Computed values

DD-r2SCAN predicts that the Ga–Sc complex (Ga_{Mg}–Sc_{Mg}) in B1 magnesia (global-minimum configuration found for each charge state) (remark: not checked against measurements) has a transition level above valence band (0/-1) of 7.65 eV, a pressure coefficient of the transition level's height above the valence band (0/-1) of 28 meV/GPa and a pressure coefficient of the transition level's depth below the conduction band (0/-1) of 37 meV/GPa.

hybrid DFT (HSE06) predicts that an O vacancy near the interface of SiO₂ on a Si₀.₇₅Ge₀.₂₅(001) layer strained to the Si lattice (interface 1, 5.6 Å into a-SiO₂, site CN = 2 (Si), ε_F at VBM of Si₀.₇₅Ge₀.₂₅, μ set by the O₂ molecule) (remark: one site in one model; not checked against measurements) has a formation energy (charge 0) of 5.85 eV.

r2SCAN with a full core hole gives an O atom (neighbours Ga at 1.83 Å (which has 4 O), Ga at 1.89 Å (5 O), In at 2.14 Å (5 O)) in non-crystalline In-Ga oxide of metal composition In:Ga = 1:5 (sample 4, generated by quenching, no defect introduced, smeared by 1 eV, energy axis anchored to the peak position measured for ZnO) (remark: not checked against measurements; a learned potential made the glass) a peak cross-section of the O K-edge absorption (1st of 4 peaks) of 0.99 Mb, a peak cross-section of the O K-edge absorption (2nd of 4 peaks) of 0.94 Mb, a peak cross-section of the O K-edge absorption (3rd of 4 peaks) of 0.60 Mb and a peak cross-section of the O K-edge absorption (4th of 4 peaks) of 0.53 Mb.

harmonic transition-state theory on r2SCAN+rVV10//rev-vdW-DF2 predicts that the reaction Ru(CO)5* → Ru(CO)4* + CO* on Ru(0001) precovered with 5.0 O per nm² (1.59 nm² cell) (remark: the same calculation in rev-vdW-DF2 missed its lab check on clean surfaces' barriers; a ligand is bound by another atom than usual; an adsorbed state may be short-lived; may be too fast, as any rise to the separated fragments isn't counted) has a log10 of the forward rate constant in s⁻¹ (200 °C) of 12.3, a log10 of the forward rate constant in s⁻¹ (300 °C) of 12.4 and a log10 of the forward rate constant in s⁻¹ (400 °C) of 12.4.

r2SCAN+rVV10 gives a defect-free freestanding 1H-MoS₂ monolayer with one F atom on it (at the saddle point for passage through the sheet) (remark: bonds of the sheet break open) a calculated gap between the filled and empty levels at Γ (in a periodic sheet of 81 atoms) of 0.45 eV.

PBE0-D3(BJ)/SMD//B3LYP-D4 predicts that the aqueous cleavage of the Si-Si bond of SiH(OSiH3)(SiH3)-SiH3 (a cluster model of silicon's native oxide) by OH⁻ with N(CH3)4⁺ (3 more waters included explicitly, 1 mol dm⁻³ etchant with its components already associated, proceeds associatively) (remark: this method missed its lab check) has a Gibbs energy of the reactant complex relative to the separated reactants (25 °C) of 23.1 kJ/mol, a Gibbs energy of the first intermediate relative to the separated reactants (adduct, 25 °C) of 6.8 kJ/mol, a Gibbs energy of the second transition state relative to the separated reactants (Si-Si breaks, 25 °C) of 15.3 kJ/mol, a Gibbs energy of the second intermediate relative to the separated reactants (with the bond broken and a new group on the center, 25 °C) of 1.0 kJ/mol and a Gibbs energy of the product complex relative to the separated reactants (25 °C) of -90.1 kJ/mol.

rev-vdW-DF2 gives the band of the antisymmetric deformation of CH3 bonded to N (the lower in wavenumber of 2 such; 2 modes per cell) at the reacting site after the step SiMe3(NMe2) → SiMe3* + NMe2* on adsorbate-free Rh(111) (supercell cross-section 1.0 nm²) (remark: such values missed their lab check in r2SCAN+rVV10; the product may have lower forms) a harmonic wavenumber (intensity-weighted mean) of 1354 cm-1.

hybrid DFT (HSE06) gives the Ga–N complex (Ga_{As}–N_{As}) in zinc-blende gallium(III) arsenide (F-43m) (charge -1, spin 1/2, about C1 symmetry, nucleus: Ga with 1 N at 2.07 Å, 1 Ga at 2.43 Å and 2 As at 2.56 to 2.59 Å, 2.43 Å from the atom with the most spin) (remark: the isotropic part lacks core polarization) an isotropic ⁶⁹Ga hyperfine coupling a of 76.6 MHz and an axial ⁶⁹Ga hyperfine coupling b (A∥ = a + 2b) of 11.1 MHz.